Calculated properties

r2SCAN meta-GGA run on cubic HoAuSn (F4̄3m, no. 216) finished: electrons per atom (filled shells, Ho 5d) = 2.2, band centre from the valence band top (filled shells, Ho 5d) = -2.93 eV, electrons per atom (filled shells, Au 5d) = 9.5, band centre from the valence band top (filled shells, Au 5d) = -5.63 eV, electrons per atom (filled shells, Sn 5s) = 1.4, band centre from the valence band top (filled shells, Sn 5s) = -7.77 eV